Calculated properties

Crystal  Space group  Theory  Calculated excess of the least direct gap over the band gap by DD-RSH-CAM [eV]
tantalum(V) oxybromide  No. 139  DD-RSH-CAM with spin-orbit coupling  0.00
aluminium antimonide  No. 216  DD-RSH-CAM with spin-orbit coupling  0.63
ZnCdTe₂  No. 122  DD-RSH-CAM with spin-orbit coupling  0.00
SnAlPO₆  No. 149  DD-RSH-CAM with spin-orbit coupling  0.09
Si₃As₄  No. 121  DD-RSH-CAM with spin-orbit coupling  0.51
Ti₄BeO₉  No. 15  DD-RSH-CAM  0.11
hafnium(IV) selenite  No. 147  DD-RSH-CAM with spin-orbit coupling  0.54
zinc-blende indium(III) phosphide  No. 216  DD-RSH-CAM with spin-orbit coupling  0.00
Be₄TeSe₃  No. 121  DD-RSH-CAM with spin-orbit coupling  0.00
Be7SiN6  Pmm2  DD-RSH-CAM  0.05
NbTa₃CaSrSi₈O₂₈  No. 1  DD-RSH-CAM with spin-orbit coupling  0.02
CaAlSiO3N  Pnma  DD-RSH-CAM  0.09